At the DFT (r2SCAN) level, an O atom (bonded to 1 In, 1 Ga and 2 Zn; 2.97 Å from the defect) at an O vacancy (charge +2; the missing O was bonded to 3 In; nearest metals In at 2.3 Å, In at 2.4 Å, In at 2.7 Å, Ga at 3.0 Å and Zn at 3.1 Å) in amorphous 4:2:3 indium-gallium-zinc oxide (remark: not checked against measurements; a learned potential made the glass; includes a lasting rearrangement of the glass; without the cell's charged background, about 0.2 eV higher per unit of positive charge; with the core hole its sign may differ) shows an initial-state contribution to the O 1s binding energy shift from the average over O atoms in the defect-free film of 0.05 eV and an initial-state O 1s core-level binding energy shift relative to the same atom in the defect-free structure of 0.35 eV.
According to DFT (r2SCAN), an O atom (bonded to 2 In and 1 Ga; to 1 In, 1 Ga and 1 Zn without the defect; 3.64 Å from the defect) at interstitial H (charge -1; as a hydroxyl; nearest metals Zn at 2.5 Å, Ga at 2.7 Å, In at 2.9 Å, Ga at 3.3 Å and Ga at 3.6 Å) in amorphous InGaZnO4 with a low mass density of 5.24 g cm⁻³ (remark: not checked against measurements; a learned potential made the glass; metals trap two of the electrons, and in HSE06 such forms are almost never as stable as charge +1; includes a lasting rearrangement of the glass; without the cell's charged background, about 0.2 eV higher per unit of positive charge; with the core hole its sign may differ) has an initial-state contribution to the O 1s binding energy shift from the average over O atoms in the defect-free film of -0.35 eV and an initial-state O 1s core-level binding energy shift relative to the same atom in the defect-free structure of -0.35 eV.